Calculated properties

With PET-OMat-S (machine-learned potential), we obtain for MgCa3As2N6 (space group P1, triclinic) a ΔHf of -0.6 eV/atom.

Calculations on SnCd5S5Te (space group P3m1, trigonal) (using the Pb5SnS5Te cell parameters) with vdW-DF-cx yield a calculated band gap Eg of 0.6 eV.